r2SCAN+rVV10 predicts that CsYCdSe3 [Cmcm] has a static permittivity of 11.1.